First-principles data

Formula, Space group, Method, Result
SrGeTe₃, P2₁/c, r2SCAN+rVV10, nearest neighbours (Ge–Te) 2.54 Å; nearest neighbours (Sr–Te) 3.32 Å
rubidium lead triiodide (RbPbI₃), Pnma, r2SCAN+rVV10, distance to the next valence band 0.00 eV
Au₆Zn₈In, R3̄, r2SCAN meta-GGA, volume 18 Å³ per atom
Au₄Ge, P4/nbm, r2SCAN meta-GGA, formation energy 0.1 eV per atom
NaMo₃O₈, C2/m, r2SCAN+U shifted to the HSE06 gap, refractive index at long wavelengths 2.13; electronic permittivity 4.55; refractive index at 589 nm 2.32; birefringence at long wavelengths 0.049; birefringence at 589 nm 0.164; onset of direct absorption at 1 per μm 2.60 eV
Na₂GeOSe₂, Cmc2₁, r2SCAN shifted to the HSE06 gap, refractive index at 589 nm (along a) 2.31; refractive index at 589 nm (along b) 1.99; refractive index at 589 nm (along c) 1.95
BaCu, P6₃/mmc, r2SCAN+rVV10, mean Bader basin volume (Ba) 45.6 Å³; mean Bader basin volume (Cu) 24.0 Å³
Co₁₀GaB₃, Fm3̄m, r2SCAN meta-GGA, net magnetic moment 0.9 μB per atom
Co6Zn5Ge, P2/m, r2SCAN meta-GGA, magnetisation 0.72 T; spin polarisation at Fermi level 8 %
Ca₃Ga₃Ge₂, Cmcm, r2SCAN meta-GGA, "electrons per atom (filled shells, Ga 4s) 1.2; band centre from the Fermi level (filled shells, Ga 4s) -6.88 eV; electrons per atom (filled shells, Ga 4p) 2.6; band centre from the Fermi level (filled shells, Ga 4p) -2.95 eV; electrons per atom (filled shells, Ge 4s) 1.3; band centre from the Fermi level (filled shells, Ge 4s) -9.12 eV"
wurtz-kesterite Li₂CoSnS₄, -, r2SCAN meta-GGA, largest spin moment within a sphere 2.37 μB; best other order less best altermagnet -1.3 meV per magnetic atom
Y₂HfN₃, I4/mmm, r2SCAN meta-GGA, states at Fermi level with spin-orbit coupling 0.18 per eV per atom; cohesive energy with spin-orbit coupling 6.68 eV/atom
Rb₂BaPu₃O₁₂, R3̄m, r2SCAN shifted to the HSE06 gap, refractive index at long wavelengths 2.07; electronic permittivity 4.28; refractive index at 589 nm 2.19; birefringence at long wavelengths 0.079; birefringence at 589 nm 0.187; Abbe number 8.3
Pb₂MnTeO₆, Fm3̄m, r2SCAN meta-GGA, mean spins with what they induce (Mn) 4.93 μB
SrLaMg2, P4/mmm, r2SCAN meta-GGA, states at the Fermi level 0.79 per eV per atom
NiRh₂Ir₂, Immm, r2SCAN meta-GGA, Curie Weiss temperature 14 K